We ran r2SCAN + SOC on holes in monoclinic rubidium tantalate in C2/m, no. 12 (remark: The holes are so heavy that they may hop rather than move in bands, which the calculation assumes) and found that its S (900 K, doping 1e+18 cm⁻³) is 818 μV K⁻¹, its S (900 K, doping 1e+19 cm⁻³) is 620 μV K⁻¹, its S (900 K, doping 1e+20 cm⁻³) is 422 μV K⁻¹ and its S (900 K, doping 1e+21 cm⁻³) is 225 μV K⁻¹.
We ran HSE06 + SOC on electrons in Cd4ZnO5 in I4 and found that its S (900 K, doping 1e+18 cm⁻³) is -407 μV K⁻¹, its S (900 K, doping 1e+19 cm⁻³) is -224 μV K⁻¹ and its S (900 K, doping 1e+20 cm⁻³) is -79 μV K⁻¹.
We ran r2SCAN + SOC on electrons in orthorhombic yttrium trifluoride (YF3) in Cmcm, no. 63 and found that its S (900 K, doping 1e+18 cm⁻³) is -724 μV K⁻¹, its S (900 K, doping 1e+19 cm⁻³) is -526 μV K⁻¹, its S (900 K, doping 1e+20 cm⁻³) is -332 μV K⁻¹ and its S (900 K, doping 1e+21 cm⁻³) is -166 μV K⁻¹.
When holes in cubic uranium(VI) oxide (UO3) in Pm-3m, no. 221 is calculated with HSE06 + SOC, the S (900 K, doping 1e+18 cm⁻³) is 657 μV K⁻¹, the S (900 K, doping 1e+19 cm⁻³) is 459 μV K⁻¹, the S (900 K, doping 1e+20 cm⁻³) is 266 μV K⁻¹ and the S (900 K, doping 1e+21 cm⁻³) is 103 μV K⁻¹.
We ran HSE06 + SOC on holes in cubic PtAsP in P213, no. 198 and found that its S (900 K, doping 1e+18 cm⁻³) is 657 μV K⁻¹, its S (900 K, doping 1e+19 cm⁻³) is 471 μV K⁻¹, its S (900 K, doping 1e+20 cm⁻³) is 278 μV K⁻¹ and its S (900 K, doping 1e+21 cm⁻³) is 112 μV K⁻¹.
When holes in triclinic ZnIn3AsTe4 in P1, no. 1 is calculated with HSE06 + SOC, the S (900 K, doping 1e+18 cm⁻³) is 608 μV K⁻¹, the S (900 K, doping 1e+19 cm⁻³) is 412 μV K⁻¹, the S (900 K, doping 1e+20 cm⁻³) is 223 μV K⁻¹ and the S (900 K, doping 1e+21 cm⁻³) is 78 μV K⁻¹.
We ran r2SCAN + SOC on electrons in rhombohedral Ba2ZnTeO6 in R-3m, no. 166 and found that its S (900 K, doping 1e+18 cm⁻³) is -528 μV K⁻¹, its S (900 K, doping 1e+19 cm⁻³) is -332 μV K⁻¹ and its S (900 K, doping 1e+20 cm⁻³) is -154 μV K⁻¹.
When holes in tetragonal In2Te2S in I41md, no. 109 is calculated with r2SCAN + SOC, the S (900 K, doping 1e+18 cm⁻³) is 700 μV K⁻¹, the S (900 K, doping 1e+19 cm⁻³) is 502 μV K⁻¹, the S (900 K, doping 1e+20 cm⁻³) is 308 μV K⁻¹ and the S (900 K, doping 1e+21 cm⁻³) is 122 μV K⁻¹.
When electrons in tetragonal Ba2Ca2BiPO in I4mm, no. 107 is calculated with HSE06 + SOC, the S (900 K, doping 1e+18 cm⁻³) is -56 μV K⁻¹, the S (900 K, doping 1e+19 cm⁻³) is -235 μV K⁻¹ and the S (900 K, doping 1e+20 cm⁻³) is -132 μV K⁻¹.
When electrons in monoclinic Zr2O(AsO4)2 in C2/m, no. 12 is calculated with HSE06 + SOC, the S (900 K, doping 1e+18 cm⁻³) is -848 μV K⁻¹, the S (900 K, doping 1e+19 cm⁻³) is -650 μV K⁻¹, the S (900 K, doping 1e+20 cm⁻³) is -451 μV K⁻¹ and the S (900 K, doping 1e+21 cm⁻³) is -253 μV K⁻¹.
When holes in monoclinic Sc2GeO5 in C2/c, no. 15 is calculated with HSE06 + SOC, the S (900 K, doping 1e+18 cm⁻³) is 781 μV K⁻¹, the S (900 K, doping 1e+19 cm⁻³) is 583 μV K⁻¹, the S (900 K, doping 1e+20 cm⁻³) is 384 μV K⁻¹ and the S (900 K, doping 1e+21 cm⁻³) is 183 μV K⁻¹.
We ran HSE06 + SOC on holes in beta-lead(II) fluoride and found that its S (900 K, doping 1e+18 cm⁻³) is 922 μV K⁻¹, its S (900 K, doping 1e+19 cm⁻³) is 724 μV K⁻¹, its S (900 K, doping 1e+20 cm⁻³) is 526 μV K⁻¹ and its S (900 K, doping 1e+21 cm⁻³) is 326 μV K⁻¹.